First-principles data

crystal & space group & functional & energy relative to the composition-weighted average of Sr2ZrO4 and Ba2ZrO4 in their I4/mmm forms [meV atom⁻¹] \\
\hline
Ba3SrZr2O8 & Amm2 & DFT-r2SCAN & 7.447 \\